GFN1-xTB (tight binding) gives In3P2As (space group #31) a volume of 27.0 Å³/atom.
BEEF-vdW gives NaRbZnS2 (space group #156) a volume of 27.4 Å³/atom.
SCAN predicts that Ti2AgPdGa2 (space group #187) has a volume of 15.4 Å³/atom.
HSE06+D3(BJ) predicts that La2I5Br (space group #38) has a volume of 35.8 Å³/atom.
r2SCAN+SOC predicts that Pt2InF8 (space group #12) has a volume of 15.3 Å³/atom.
MACE-MPA-0 (machine-learned potential) gives CaTl2I4 (space group #12) (under 2 GPa pressure) a volume of 38.6 Å³/atom.
PET-OMat-S (machine-learned potential) predicts that Ta4AuC2As (space group #187) has a volume of 14.7 Å³/atom.
PET-OMat-S (machine-learned potential) gives Ga5P2As3 (space group #119) a volume of 22.6 Å³/atom.
r2SCAN gives TiCu2Pt (space group P4mm) a volume of 13.6 Å³/atom.
r2SCAN+D4 gives Zn4SeS2Te (space group #8) a volume of 22.3 Å³/atom.
PBEsol gives Cd2HgMgS4 (space group #25) a volume of 24.3 Å³/atom.
Hartree-Fock predicts that Ag2CdGeSeTe3 (space group #8) (+1% strain applied along the [100] axis) has a volume of 35.1 Å³/atom.